DFT results

crystal, symmetry, functional, result
FePd2Pt, P4/mmm, r²SCAN, "plasma frequency 5.66 eV; rms electron group velocity at EF 5.30 ×10⁵ m/s; bulk resistivity × electron mean free path 10.5 ×10⁻¹⁶ Ω m²; lowest plasma frequency ωp 5.54 eV; ωp,max 5.90 eV; figure of merit ρλ along the optimal transport axis 10.1 ×10⁻¹⁶ Ω m²"
orthorhombic AuAg2MgBa, Imm2, r²SCAN, energy width ΔE of the hyperbolic window 0.00 eV; mean interband ε″ (800–2500 nm) 40
Sc5Rh6In, Immm, r²SCAN, Sc 3d projected DOS at the Fermi level (states/eV per Sc atom) 0.19; Rh 4d projected DOS at the Fermi level (states/eV per Rh atom) 0.14; In 5s projected DOS at the Fermi level (states/eV per In atom) 0.021; In 5p projected DOS at the Fermi level (states/eV per In atom) 0.27
Pr2Fe2O3Se2, I4/mmm, r2SCAN shifted to the HSE06 gap, ordinary index no at 589 nm (E ⊥ c) 2.49; refractive index nc at 589 nm 2.29